First-principles data

When MgPbSe<sub>2</sub> [Cm, no. 8] is calculated with HSE06@PBE, the calculated smallest valence-to-conduction band gap at the same k-point is 1.417 eV. We ran HSE06@PBE on KLaO<sub>2</sub> [P6<sub>3</sub>/mmc, no. 194] (at p = 1.5 GPa) and found that its calculated smallest valence-to-conduction band gap at the same k-point is 2.803 eV. When GaAs (F-43m) is measured, the band gap is 1.43 eV (sphalerite, at Γ). We ran DFT-PBE on gallium arsenide and found that its calculated smallest valence-to-conduction band gap at the same k-point is 0.161 eV. When Ge<sub>2</sub>HfO<sub>8</sub>Zr [P-4m2, no. 115] is calculated with DFT-PBE, the calculated smallest valence-to-conduction band gap at the same k-point is 3.261 eV. When HfO<sub>6</sub>Ti<sub>2</sub> [C222, no. 21] (at p = 1 GPa) is calculated with PBEsol0, the calculated smallest valence-to-conduction band gap at the same k-point is 6.204 eV. We ran PBE0 on O<sub>4</sub>SiSn [Cmmm, no. 65] and found that its calculated smallest valence-to-conduction band gap at the same k-point is 4.360 eV. We ran AM05 on AgBiCs<sub>2</sub>F<sub>6</sub> [Fm-3m, no. 225] and found that its calculated smallest valence-to-conduction band gap at the same k-point is 3.423 eV. When hafnium disulfide [P6<sub>3</sub>mc, no. 186] is calculated with HSE06@PBE, the calculated smallest valence-to-conduction band gap at the same k-point is 2.911 eV.